Calculated properties

At the DFT (r2SCAN) level, a Ga atom (neighbours O at 1.84, 1.86, 1.86 and 1.87 Å; nearest metal In at 3.01 Å; 2.39 Å from the defect) at interstitial H (charge +1; as a hydroxyl; nearest metals Ga at 2.4 Å, Ga at 2.5 Å, In at 2.7 Å, Ga at 2.8 Å and In at 3.5 Å) in low-density amorphous InGaZnO<sub>4</sub> (5.53 g/cm³) (remark: not checked against measurements; a learned potential made the glass; without the cell's charged background, about 0.2 eV higher per unit of positive charge; with the core hole its sign may differ) shows an initial-state Ga 1s binding-energy shift (relative to its element's mean in the defect-free film) of 0.38 eV and an initial-state Ga 1s binding-energy shift (relative to the same atom without the defect) of 0.41 eV.

At the rev-vdW-DF2 level, the reaction Ru(C6H6)(chd)* → Ru(cyclo[CCHCHCHCHCH])(chd)* + H* on Ru(0001) (chd: 1,3-cyclohexadiene) (remark: this method missed its lab check) shows an activation barrier from the adsorbed reactant of 0.69 eV and an energy of the transition state relative to the gas-phase reactant of -1.06 eV.

At the BEEF-vdW on rev-vdW-DF2 geometries level, an ordered monolayer of the aminosilane C15H35NOSi (O-H* + R-SiMe2(NMe2) → O-SiMe2R* + HNMe2, R = 11-hydroxyundecyl) on hydroxylated α-quartz SiO<sub>2</sub>(0001) (9.7 geminal silanols/nm²) (remark: this kind of calculation missed its lab check) shows a packing density with the lowest energy per molecule (out of 1.95, 2.44 and 3.25) of 1.95 molecules/nm².

At the RPBE//rev-vdW-DF2 level, CCHC(O)CCHC adsorbed on Mo(110) (remark: the same calculation in rev-vdW-DF2 missed its lab check) shows a formation energy (against CH4(g), H2O(g) and H2(g)) of 7.43 eV.